Computed values

Within HSE12, CaB2C2(100) surface in I4/mcm (8.0 Å slab) is found to have a calculated band-gap energy of 2.57 eV.
Within vdW-DF-C09, Ag(Zn) in ZnRhY6 in C2/m (1 out of 4) is found to have a DOS near EF (about ±0.4 eV) of 1.293 states/eV per atom.
Al8Ru3FeTi4 in P-43m was studied in DFT (r2SCAN), where its E_f equals -0.55 eV/atom.
Within DFT (r2SCAN), V(Ni)^× in Cu2NiSr in R3m (supercell size: 32 atoms) is found to have a DOS near EF (about ±0.4 eV) of 0.485 states/eV per atom.
monoclinic iron(III) arsenate(001) surface (11.0 Å slab) was studied in DFT (PBEsol) (remark: not the ground state), where its conduction band minimum below the vacuum level equals 5.71 eV.
The (110) surface of Sb6S2Te7 in C2/m (8.2 Å film) was studied in PET-MAD-S 1.6+D3(BJ) (machine-learned potential), where its E_surf equals 0.35 J/m^2.
Within SOGGA, a 2D sheet of SnCd2Br6 in C2/m (1 monolayer) (remark: doubtful: it includes the strain energy of another functional's geometry) is found to have an E_f of -0.93 eV/atom.
BiCo2O6(11-20) surface in P-31m (9.7 Å slab) was studied in DFT (PBEsol), where its net magnetic moment μ equals 0.25 Bohr magnetons per atom.
BiTlLiCs(11-20) surface in R3m (9.8 Å slab) was studied in HSE12, where its calculated band-gap energy equals 0.99 eV.
Within DFT (r2SCAN), Sc4CN(010) surface in C2/m (4.9 Å slab) is found to have a mean distance to the closest neighbouring atom of 2.117 Å, a film thickness measured between the outermost atomic centers of 3.432 Å and a minimum nearest-neighbour distance of 2.024 Å.
SrHfSb2 in R-3m was studied in PET-OMat-S (machine-learned potential), where its G_VRH equals 26.54 GPa, its E_VRH equals 68.08 GPa, its stiffness matrix element C11 equals 84.13 GPa, its stiffness matrix element C12 equals 27.55 GPa, its stiffness matrix element C13 equals 42.72 GPa and its stiffness matrix element C33 equals 76.24 GPa.
V(As)^× (site 5 of 6) in In2BAs3 in P3m1 (supercell size: 48 atoms) was studied in DFT (r2SCAN), where its average outward displacement of the defect's nearest neighbors equals -0.417 Å and its maximum host-atom displacement Δr_max equals 0.776 Å.